Simulation summary

1. wurtzite Al0.67Sc0.33N (0001) film on a Pt(111) bottom contact and under an Au(111) top contact, electrodes shorted, 8 cation planes thick, ordered alloy with zigzag chains of the rarer cation, fcc Pt and fcc Au strained to fit the film, abrupt single-domain model, polarized toward the top interface, planes counted from the interface that the polarization points away from: r2SCAN+rVV10 (remark: not checked against measurements) N(E_F) in cation plane 7 0.0049 per eV per cation, N(E_F) in cation plane 8 0.024 per eV per cation
2. bare Ru(0001) surface, band of the twist of CH2 bonded to C and three Ru (mixed with the rock of CH3 bonded to C; one mode per cell) at the reacting site before the step Et* → CH2=CH2* + H* (earlier: Et is adsorbed alone), 1.0 nm² cell: DFT-PBEsol (remark: not checked against measurements) per-cell infrared absorption intensity for light polarized normal to the surface 0.0 km/mol
3. polar Pca2₁ phase of HfO2 with 12.5 cat.% Al and compensating vacancies on 3.12% of O sites, clamped to the polar phase's (111) plane at -2% biaxial strain, in its own lowest orientation, one quasi-random Hf28Al4O62 cell: DFT-PBEsol (remark: not checked against measurements) shortest lattice parameter of the pseudocubic cell 4.939 angstrom, median of the three pseudocubic lattice parameters 4.985 angstrom, long-axis lattice parameter of the pseudocubic cell 5.190 angstrom
4. splitting of CH2CHCH2* into CH2CHCH* and H* on Si-terminated RhSi(011) in the MnP structure type, indexed with b < a < c, precovered by 10.1 Si per square nanometre, 1.58 nm² cell: optB88-vdW//rev-vdW-DF2 (remark: the same calculation in rev-vdW-DF2 missed its lab check on clean surfaces' barriers; the surface itself rearranges; an adsorbed state may be short-lived; the search may have missed a lower arrangement of the layer) intrinsic activation energy of the surface step, from the adsorbed reactant 1.79 eV
5. a parallel bilayer of H-WTe2 on HfS2 midway between AbC AbA and AbC BcB stacking, sites lettered from the bottom, anions in capitals, strained to a common lattice: HSE06-D3(BJ) on r2SCAN+rVV10 geometries (remark: not checked against measurements; rough, as the gap is nearly or fully closed; sensitive to the layer spacing, which this method didn't relax) energy relative to AbC AbA stacking 33.05 meV per unit cell
6. hydroxylated MgO(111) with 13.1 bridging OH groups per nm², band of the antisymmetric N-C stretch of CH3 bonded to N (3 modes per cell) at the reacting site after the step O-H* + Hf(NMe2)4 → O-Hf(NMe2)3* + HNMe2, 0.9 nm² cell: rev-vdW-DF2 (remark: not checked against measurements; the product may have lower forms) per-cell infrared absorption intensity for light polarized normal to the surface 7.0 km/mol
7. amorphous multicomponent oxide with In, Ga and Zn cations in a mole ratio of 2:1:2, O atom (bonded to 3 In; 3.10 Å from the defect) at an O vacancy holding one H (charge +1; as H on metal; the missing O was bonded to 1 In, 1 Ga and 1 Zn; nearest metals Ga at 1.7 Å, In at 2.3 Å, Zn at 2.4 Å, In at 3.3 Å and Zn at 3.3 Å): DFT-r2SCAN (remark: not checked against measurements; a learned potential made the glass; without the cell's charged background, about 0.2 eV higher per unit of positive charge; with the core hole its sign may differ) O 1s binding energy shift in the initial-state approximation, relative to the O mean in the pristine film 0.15 eV, O 1s BE shift (initial state only, same atom, defective minus pristine) 0.48 eV
8. monoclinic hafnia (#14), C–Mg complex (CO–MgHf), charge -1, spin 1/2, on the O site with 3 Hf at a mean 2.08 Å, about C1 symmetry, nucleus: O with 1 C at 1.39 Å, 1 Mg at 2.12 Å and 2 Hf at 2.22 to 2.72 Å, 1.39 Å from the atom with the most spin: DFT-HSE06 (remark: this charge is never the stable one) atomic p spin population ρ_p (PAW sphere) 0.078 electrons
9. dissociation of adsorbed SiH3N(CH3)2 into SiH2N(CH3)2* and H* on Si-terminated NiSi2(111) bearing 5.2 CH2CHCH2 per nm², 1.15 nm² cell: RPBE//rev-vdW-DF2 (remark: the layer has a lower arrangement that the search missed; the surface itself rearranges; the search may have missed a lower arrangement of the layer; the barrier may be too low, as DFT didn't follow the whole path) apparent activation energy relative to the gas-phase reactant 2.71 eV
10. interstitial H near the interface of HfSiO4 on Si(001), 0.2 Å into the amorphous HfSiO4 from interface 2, the lower (001) face of Si against HfSiO4, bonded to 1 O at charge +1, bonded to 1 Si at charge -1: DFT-r2SCAN (remark: one site in one model; shallow levels aren't counted; its depth differs with its charge) preferred charge state for a Fermi level at the Si valence-band edge 1 e, stable defect charge at the n-type limit of the Si gap (E_F = E_CBM) -1 e
11. GaN (gallium nitride), P–F complex (P_N–F_i), charge -1, Cs symmetry: PBEsol at r2SCAN's lattice (remark: the structure may be metastable in r2SCAN) average distance between the defect F atom and 2 neighboring Ga atoms 1.962 angstrom
12. amorphous InGaZnO4 (cooled at 3 K/ps), Ga atom (bonded to 4 O; to 5 O without the defect; 2.32 Å from the defect) at an O vacancy (charge +2; the missing O was bonded to 2 In, 1 Ga and 1 Zn; nearest metals Zn at 2.3 Å, Ga at 2.3 Å, In at 2.4 Å, In at 2.4 Å and Zn at 3.7 Å): DFT-r2SCAN (remark: such values missed their lab check; a learned potential made the glass) gallium-71 quadrupolar coupling C_Q 27.1 MHz, η (EFG) 0.38
13. luzonite Ga0.75Al0.25As (#215), substitutional C on the As site (CAs), an ordered alloy, with the pure elements as reservoirs: DFT-HSE06 (remark: not checked against measurements) ΔH_f (E_F = E_VBM + E_g/2) 2.34 eV, most stable charge state with the Fermi level at midgap -1 e, formation energy at the VBM for charge state -1 3.18 eV
14. monoclinic ZrO2 (P21/c), Rh on Zr's site, charge -2, spin 1/2, about C1 symmetry, nucleus: O with 2 Zr at 2.00 to 2.11 Å and 1 Rh at 2.15 Å, 2.15 Å from the atom with the most spin: r2SCAN on HSE06 geometries (remark: this charge is never the stable one) electric quadrupole interaction constant eQV_zz/h of O-17 -2.99 MHz, atomic spin population (Voronoi partitioning) 0.017 electrons
15. isolated Hf adatom at a close-packed step edge of Ni(100): r2SCAN+rVV10 (remark: this method missed its lab check on metal adatoms; the adatom is metastable, as it's lower once it enters or rearranges the surface) E_ad at the lower side of the step edge (isolated-atom reference, negative = stable) -7.631 eV
16. SiCl2 on the Si-terminated (110) surface of Mo3Si precovered with 14.8 N/nm², 1.35 nm² cell: rev-vdW-DF2 (remark: the surface itself rearranges; the layer has a lower arrangement that the search missed; may include a further rebuilding of the surface) shortest Cl-Mo distance (adsorbate Cl, surface Mo) 2.77 angstrom, shortest Si_ads–Si_surf distance 2.39 angstrom, shortest Si-Mo distance (adsorbate Si, surface Mo) 2.50 angstrom, d_max(Cl-Si) within the adsorbate 2.13 angstrom